crystal & symmetry & functional & remark & result \\
\hline
K$_2$Li$_2$PbO$_4$ & C2/m & r2SCAN meta-GGA & - & O$_2$ release energy 2.83 eV per molecule; first-step weight loss due to O$_2$ release 4.4 % \\
potassium metaplumbate & Pnma & r2SCAN meta-GGA & the crystal is unstable & O$_2$ release energy 2.15 eV per molecule \\
dicesium chromate & C2/m & r2SCAN meta-GGA & the crystal is unstable & O$_2$ release energy 5.72 eV per molecule \\
Cs$_2$Na$_3$TlO$_4$ & Ibam & r2SCAN meta-GGA & the crystal is unstable & O$_2$ release energy 3.09 eV per molecule \\
post-perovskite CaPtO$_3$ & - & vdW-DF3-opt2 & - & O$_2$ release energy 2.51 eV per molecule \\
double perovskite LiBa$_2$IO$_6$ & - & r2SCAN meta-GGA & - & O$_2$ release energy 2.70 eV per molecule; first-step weight loss due to O$_2$ release 12.7 % \\
RaBaPb$_2$O$_6$ & Imm2 & r2SCAN meta-GGA & the crystal is unstable & O$_2$ release energy 2.06 eV per molecule \\
barium hypomanganate & R$\bar{3}$m & a search for the first decomposition (r2SCAN), in part estimated by learned potentials & - & O$_2$ release energy 2.74 eV per molecule; first-step weight loss due to O$_2$ release 2.5 % \\